DFT results

| crystal | case | method | remark | ground-state Bader charge of Ge [e] | Bader charge on Ge in the core-hole state, including the charge of the hole [e] |
|---|---|---|---|---|---|
| bare Ge(100), with buckled dimers (p(2×2)) | surface Ge atom (bonded to 3 Ge, and to Cl of the adsorbate; 0.5 Å below the adsorbate-free surface's top heavy atom) beside the adsorbed product of the step AlCl3 → AlCl2* + Cl*, coverage 0.78 per nm² | r2SCAN on r2SCAN+rVV10 geometries | the product may have lower forms | 0.48 | 0.23 |